Pt(111) without adsorbates, one impact of a neutral 6.8 eV Xe atom, 45° off-normal incidence, aimed along a line 1.59 Å from one top-layer Pt atom and 1.69 Å from another, substrate temperature 0 K, depths relative to the highest substrate atom, negative above it by r2SCAN molecular dynamics (remark: one trajectory, not a mean) => instantaneous penetration depth of the projectile at 1.3 fs -4.24 Å, instantaneous penetration depth of the projectile at 24 fs -3.72 Å, instantaneous penetration depth of the projectile at 44.4 fs -3.26 Å, instantaneous penetration depth of the projectile at 64.9 fs -2.80 Å, instantaneous penetration depth of the projectile at 85.8 fs -2.35 Å, instantaneous penetration depth of the projectile at 108.6 fs -1.96 Å
W(100) without adsorbates, one impact of a neutral 8 eV He atom, perpendicular impact on a slab at 0 K, lateral offsets of 1.86 and 1.91 Å from two uppermost W atoms, depth positive below the highest host atom and negative above by r2SCAN molecular dynamics (remark: one trajectory, not a mean) => instantaneous penetration depth of the projectile at 0.7 fs -2.97 Å, instantaneous penetration depth of the projectile at 4 fs -2.32 Å, instantaneous penetration depth of the projectile at 7.4 fs -1.67 Å, instantaneous penetration depth of the projectile at 10.9 fs -1.03 Å, instantaneous penetration depth of the projectile at 14.7 fs -0.38 Å, instantaneous penetration depth of the projectile at 19.3 fs 0.25 Å